{"compound": "La4ScAlLu2O12", "space_group": "Cm", "method": "SCAN", "remark": "doubtful: it includes the strain energy of another functional's geometry", "energy of mixing from La2ScLuO6 and La2AlLuO6 in the Pm structure [meV/atom]": 15.82}